4H-SiC, complex formed by vanadium substituting for Si and the C vacancy, 4H polytype, charge +2, spin 1/2, on the hexagonal site of C and the quasi-cubic site of Si, about Cs symmetry, nucleus: Si with 4 C at 1.88 to 1.90 Å, 3.23 Å from the atom with the most spin, mean of 2 alike | r2SCAN on HSE06 geometries (remark: the isotropic part lacks core polarization) | isotropic HFCC of ²⁹Si -13.7 MHz | anisotropic ²⁹Si hyperfine constant b (A∥ = a + 2b) -0.90 MHz
individual Cl atom on the (100) surface of Mo | transition-state theory on PBEsol (remark: the same calculation in r2SCAN+rVV10 missed its lab check on barriers) | per-path rate constant for hopping in the lowest-barrier direction at 25 °C 1.8e+10 s⁻¹ | per-path rate constant for hopping in the lowest-barrier direction at 100 °C 4.8e+10 s⁻¹
SiH3SiH2SiH2 adsorbed on Si-terminated PtSi(011) (axes b < a < c) precovered with 3.8 CH3 per nm², periodic surface cell of 1.58 square nanometres | rev-vdW-DF2 | net atoms-in-molecules (AIM) charge of the adsorbate 0.01 e | adsorption-induced work function change 0.12 eV | ω_max of the adsorbate (harmonic) 2162 cm^-1
w-AlN, Mg_Al–Sc_Al, charge 0, spin 1/2, about Cs symmetry, nucleus: N with 2 Al at 1.84 Å, 1 Mg at 1.99 Å and 1 Sc at 2.05 Å, 3.22 Å from the atom with the most spin | PBEsol on HSE06 geometries | isotropic hyperfine parameter A_iso of ¹⁴N 2.02 MHz | dipolar hyperfine coupling T of ¹⁴N (A∥ = A_iso + 2T) 4.27 MHz | ¹⁴N nuclear quadrupole coupling constant -0.51 MHz | spin-up minus spin-down electron count in the atom's Voronoi cell 0.089 electrons